r2SCAN+rVV10 run on cubic AlGa3Sb4 (P-43m, cubic) finished: energy of mixing ΔE_mix (reference states: GaSb and AlSb, both in space group F-43m) = 3.382 meV/atom